DFT (r2SCAN) gives V2CrMn (110) (Fm-3m, cubic) (d_slab = 6.1 Å) a mean distance to the nearest neighbour of 2.434 Å, a distance between the film's outermost nuclei of 3.995 Å and a shortest distance between two atoms of 2.395 Å.

DFT (LDA) predicts that TiNi4Al5 (110) (P4/mmm, tetragonal) (d_slab = 8.1 Å) has a work function of 4.64 eV.

DFT (r2SCAN) gives a neutral missing gold atom in SrAuZnSi2 (I-4m2, tetragonal) (calculated in a cell of 25 atoms) a mean outward shift of the defect site's first shell of neighbours of 0.050 Å and a largest shift of a host atom of 0.110 Å.

hybrid DFT (HSE06) predicts that Mg2PtPd3 (010) (Cmmm, orthorhombic) (d_slab = 6.1 Å) has a work function of 4.27 eV.

DFT (r2SCAN) predicts that Pb2Sn4S3Se3 (10-10) (P-3m1, trigonal) (d_slab = 7.2 Å) has a surface energy of 0.24 J/m2.

DD-r²SCANH gives K2Li4AsSb (Pmm2) a calculated widest gap near the Fermi level of 1.861 eV and a calculated gap between filled and empty levels of 1.861 eV.

DFT (r2SCAN) predicts that Rh2As2TeSe (P21, monoclinic) has a bulk modulus of 134 GPa.

hybrid DFT (HSE06) gives InAlBSb3 (Imm2, orthorhombic) (remark: doubtful: it includes the strain energy of another functional's geometry) a formation energy of 0.15 eV/atom.